crystal & case & method & remark & harmonic wavenumber [cm^-1] \\
\hline
(101) surface of α-cristobalite SiO2 with 4.9 Q³ silanols/nm² & gain peak (mostly the symmetric C-H stretch of CH3 bonded to Si) in the infrared difference spectrum (after less before, reacting groups only, field normal to the surface, 20 cm-1 line width) of the step O-H* + SiMe3(NEt2) → O-SiMe2(NEt2)* + CH4, 1.6 nm² supercell & r2SCAN+rVV10 & such values missed their lab check in r2SCAN+rVV10; the product may have lower forms & 3022 \\